{"formula": "NiScSi", "sg": "Pnma", "xc": "PW91+SOC", "mean density of states in a window of roughly ±0.4 eV centred on E_F [states/eV per atom]": 0.524}
{"formula": "Ti₃C₂Ge MAX phase", "case": "Zr at the Ti position (3-fold site), x_Zr = 16.7%", "xc": "DFT (PBEsol)", "mean density of states in a window of roughly ±0.4 eV centred on E_F [states/eV per atom]": 0.299}
{"formula": "β-Ta₂N", "xc": "DFT (LDA)", "mean density of states in a window of roughly ±0.4 eV centred on E_F [states/eV per atom]": 0.376}
{"formula": "SnSiGe₂", "sg": "R3m", "case": "neutral Ge interstitial, 28-atom host supercell", "xc": "DFT (PBEsol)", "mean density of states in a window of roughly ±0.4 eV centred on E_F [states/eV per atom]": 0.167}
{"formula": "Nb₃Ti₂HfN₆", "sg": "C2/m", "xc": "LAK", "mean density of states in a window of roughly ±0.4 eV centred on E_F [states/eV per atom]": 0.404}
{"formula": "MoZrN₂", "sg": "P-6m2", "case": "W at the Mo position, x_W = 8.33%", "xc": "DFT (PBEsol)", "mean density of states in a window of roughly ±0.4 eV centred on E_F [states/eV per atom]": 0.422}
{"formula": "Ge2Si3C3Sn2", "sg": "P3m1", "case": "Sb substituting for Sn (3-fold site), 1 in 6", "xc": "DFT (PBE)", "mean density of states in a window of roughly ±0.4 eV centred on E_F [states/eV per atom]": 0.172}
{"formula": "MoP", "sg": "P3m1", "xc": "DFT (LDA)", "mean density of states in a window of roughly ±0.4 eV centred on E_F [states/eV per atom]": 0.378}
{"formula": "Al₃RhCo₂", "sg": "P-3m1", "xc": "PW91", "remark": "doubtful", "mean density of states in a window of roughly ±0.4 eV centred on E_F [states/eV per atom]": 0.408}
{"formula": "rock-salt ZrN", "sg": "Fm-3m", "case": "neutral Zr vacancy, 32-atom cell", "xc": "WC", "mean density of states in a window of roughly ±0.4 eV centred on E_F [states/eV per atom]": 0.314}
{"formula": "delta′-Ti2N", "sg": "I41/amd", "xc": "WC", "mean density of states in a window of roughly ±0.4 eV centred on E_F [states/eV per atom]": 0.461}
{"formula": "NbTaC₂", "sg": "C2/m", "xc": "WC", "mean density of states in a window of roughly ±0.4 eV centred on E_F [states/eV per atom]": 0.346}
{"formula": "Ti₂CN", "sg": "Pmmn", "case": "neutral C-on-N antisite, 32-atom host supercell", "xc": "DFT (PBEsol)", "mean density of states in a window of roughly ±0.4 eV centred on E_F [states/eV per atom]": 0.261}
{"formula": "Ta₃CN₂", "sg": "Imm2", "xc": "DFT (PBEsol)", "mean density of states in a window of roughly ±0.4 eV centred on E_F [states/eV per atom]": 0.229}
{"formula": "Ir₂CeSi₂", "sg": "P4/nmm", "case": "neutral Si vacancy (5-fold site), 30-atom host supercell", "xc": "DFT (LDA)", "mean density of states in a window of roughly ±0.4 eV centred on E_F [states/eV per atom]": 1.285, "largest atomic spin magnetic moment [μB]": 0.000}
{"formula": "Ta₂HfGe₄Si₂", "sg": "P2", "xc": "LDA (VWN)", "mean density of states in a window of roughly ±0.4 eV centred on E_F [states/eV per atom]": 0.260}